Computed values

At the rev-vdW-DF2 level, SiHCH3 adsorbed on Si-terminated hexagonal MoSi2(10-11) shows a shortest adsorbate-surface Si-Si bond length of 2.47 Å, a shortest Si–Mo bond length between adsorbate and surface of 2.49 Å, a shortest H–Mo bond length between adsorbate and surface of 1.79 Å, a C-H bond length of the adsorbed species of 1.10 Å, a C-Si bond length of the adsorbed species of 1.88 Å and a Si-H bond length of the adsorbed species of 1.84 Å. According to rev-vdW-DF2, SiH3SiHSiH3 on Si-terminated C54 TiSi2(111) with 8.8 preadsorbed Si atoms per nm² (A = 1.36 nm²) has a shortest adsorbate-surface Si-Si bond length of 2.35 Å, a maximum Si-H bond length within the adsorbate of 1.50 Å and a Si–Si bond length in the adsorbate of 2.35 Å. At the rev-vdW-DF2 level, adsorbed SiCl2CH3 on Si-terminated NbSi2(10-12) shows a shortest adsorbate-surface Si-Si bond length of 2.34 Å, a shortest Cl–Nb bond length between adsorbate and surface of 3.08 Å, a C-H bond length of the adsorbed species of 1.10 Å, a C-Si bond length of the adsorbed species of 1.86 Å and a maximum Si-Cl bond length within the adsorbate of 2.13 Å. According to rev-vdW-DF2, adsorbed SiHCl on Si-terminated TaSi2(10-12) has a shortest adsorbate-surface Si-Si bond length of 2.44 Å, a shortest Si–Ta bond length between adsorbate and surface of 2.57 Å, a shortest H–Ta bond length between adsorbate and surface of 1.88 Å, a Si-H bond length of the adsorbed species of 1.79 Å and a Si-Cl bond length of the adsorbed species of 2.08 Å. According to rev-vdW-DF2, SiClF2 on the mixed nickel/silicon-terminated NiSi (111) surface has a shortest adsorbate-surface Si-Si bond length of 2.34 Å, a F-Si bond length of the adsorbed species of 1.60 Å and a Si-Cl bond length of the adsorbed species of 2.06 Å.